Computed values

Q: What does ωB97X-D3(BJ) give for the gas-phase ligand exchange TaCp(CO)4 + AlCl3 → TaCl(CO)4 + AlCpCl2?
A: The length of the reacting Ta–C bond in the first reactant is 2.39 Å, the Mayer bond order of the reacting Ta-C bond in the first reactant is 1.89, the q(Ta) (Hirshfeld, reactant 1) is 0.17 e, the Al–Cl bond length (reacting bond, second reactant) is 2.07 Å, the Mayer bond index for the Al-Cl bond that reacts in the second reactant is 1.27 and the aluminum partial charge in reactant 2 (Hirshfeld scheme) is 0.54 e.